compound	space group	system	theory	remark	result
weberite-type TaY$_{3}$O$_{7}$	C222$_{1}$	tantalum on the yttrium site ($\mathrm{Ta_{Y}}$), Wyckoff position 8c at (0.23, 0.27, 0.26)	r2SCAN with HSE06 band edges	further charges may be stable	emission width at 300 K (hole capture at charge 0) 0.65 eV
tetragonal Fe$_{2}$BaAs$_{2}$	I4/mmm	(1 0 1) surface, terminated by half a layer of Ba, with Fe beneath	DFT (r2SCAN)	-	outer atoms move out from slab middle (Ba) -0.25 Å
monoclinic Sn$_{2}$Mg$_{2}$AsP$_{3}$	C2	(1 1 $\bar{1}$) surface, MgSnAsP-terminated, with MgSnP$_{2}$ beneath, from the bulk band edges	hybrid DFT (HSE06)	-	electron affinity 3.9 eV
low quartz (SiO$_{2}$)	-	defect pair of carbon at the oxygen position and arsenic at the silicon position ($\mathrm{C_{O}}$–$\mathrm{As_{Si}}$)	PBE0	As_Si–C_O can rearrange into a lower defect; the host may rearrange around As_Si–C_O(+2)	binding energy (positive if they attract) (As_Si(+1) + C_O(+1) → As_Si–C_O(+2)) 1.19 eV